Computed values

Formula & System & Method & Remark & BDE at 0 K [eV] \\
\hline
gas-phase dissociation AsH(NEtMe)2 → As(NEtMe)2 + H & - & CCSD(T)//ωB97X-D3(BJ) & not checked against measurements & 2.90 \\
the gas-phase dissociation Hf(vinyl)(NMe2)3 → Hf(NMe2)3 + C2H3 & - & ωB97M-V//ωB97X-D3(BJ) & not checked against measurements & 3.97 \\
the gas-phase dissociation IrCp(CO)(thf) → Ir(CO)(thf) + Cp & thf: tetrahydrofuran & B2GP-PLYP-D3(BJ)//ωB97X-D3(BJ) & not checked against measurements & 3.04 \\
gas-phase dissociation Te(NEt2)(OH) → Te(NEt2) + OH & - & B2GP-PLYP-D3(BJ)//ωB97X-D3(BJ) & not checked against measurements & 2.66 \\